Simulation summary

Within HSE06, Mg₇ZnSeTe₇ (Pmm2, orthorhombic) is found to have a bulk modulus of 39 GPa.

Within PBEsol, Co₄PdAl₅ (P4/mmm, tetragonal) is found to have a bulk modulus of 188 GPa.

MoInO₄ (P2₁/c, monoclinic) was studied in PBEsol, where its bulk modulus equals 159 GPa.

Within PET-OMat-S (machine-learned potential), Zr₂Ti₃C₄N (Immm, orthorhombic) is found to have a bulk modulus of 236 GPa.

Within PBEsol, HfZrSi₄C₆ (Cm, monoclinic) is found to have a bulk modulus of 189 GPa.

SrPt₂In₂ (C2/m, monoclinic) was studied in MACE-MPA-0 (machine-learned potential), where its bulk modulus equals 57 GPa.

Within PET-OMat-S (machine-learned potential), CaPdAuAg (I4̄m2, tetragonal) is found to have a bulk modulus of 81 GPa.

Within PET-MAD-S 1.6 (machine-learned potential), Nb2RuSi2 (P4/mbm) is found to have a bulk modulus of 195 GPa.

Ta₃Nb₄C₂N₅ (P3m1, trigonal) was studied in PBEsol, where its bulk modulus equals 330 GPa.

Ti₃InN (C2/m, monoclinic) was studied in PBEsol, where its bulk modulus equals 143 GPa.

Within r2SCAN, MnV₄PtC₂ (Immm, orthorhombic) is found to have a bulk modulus of 277 GPa.

W₂Fe₃P (P6₃/mmc, hexagonal) was studied in PBEsol, where its bulk modulus equals 292 GPa.

Within PET-OMAD-S (machine-learned potential), Ti₂NbMo₅ (I4/mmm, tetragonal) is found to have a bulk modulus of 197 GPa.

Within PBEsol, HfTi₄MoN₆ (C2/m, monoclinic) is found to have a bulk modulus of 296 GPa.

InGa₂BNP₃ (P1, triclinic) was studied in MACE-MPA-0 (machine-learned potential), where its bulk modulus equals 77 GPa.

Within r2SCAN, SrAgO₂ (C2/m, monoclinic) is found to have a bulk modulus of 92 GPa.

In₂CoNiSb₂ (R3m, rhombohedral) was studied in PBEsol, where its bulk modulus equals 102 GPa.

Au2ZnGeS4 (Pmn21) was studied in PET-OMAD-S (machine-learned potential), where its bulk modulus equals 40 GPa.

SnTiS₂Te₂ (Imm2, orthorhombic) was studied in PET-MAD-S 1.6 (machine-learned potential), where its bulk modulus equals 32 GPa.

Within MACE-MPA-0 (machine-learned potential), Ti2CuAl3 (P3m1) is found to have a bulk modulus of 94 GPa.

Within MACE-MPA-0 (machine-learned potential), Pt₁₀NiPd (Cm, monoclinic) is found to have a bulk modulus of 219 GPa.

Ti2NbCu12 (I4/m) was studied in PET-OMat-S (machine-learned potential), where its bulk modulus equals 139 GPa.

Within SevenNet-l3i5+D3(BJ) (machine-learned potential), Sr₂SnI₆ (C2/m, monoclinic) is found to have a bulk modulus of 12 GPa.

Within PET-OMat-S (machine-learned potential), Mn₂Fe₄Co (R3m, rhombohedral) is found to have a bulk modulus of 62 GPa.

Zr6C2N3O (C2/m) was studied in PBEsol, where its bulk modulus equals 244 GPa.

Within SevenNet-l3i5+D3(BJ) (machine-learned potential), In₄Al₄As₅PSb₂ (P1, triclinic) is found to have a bulk modulus of 59 GPa.

Within PET-OMat-S (machine-learned potential), BaRh3Zn2 (P6/mmm) is found to have a bulk modulus of 104 GPa.

Within PBEsol, TaNb₂Si₄Ge₂ (P1, triclinic) is found to have a bulk modulus of 181 GPa.

SrMgGa₄ (P6̄m2, hexagonal) was studied in PBEsol, where its bulk modulus equals 51 GPa.

Pd4Cu3Sn2 (C2/m) was studied in PBEsol, where its bulk modulus equals 165 GPa.

Within PBEsol, ScPtCu (I4mm) is found to have a bulk modulus of 144 GPa.

Sc₂C₃N₆ (C2/m, monoclinic) was studied in r2SCAN, where its bulk modulus equals 126 GPa.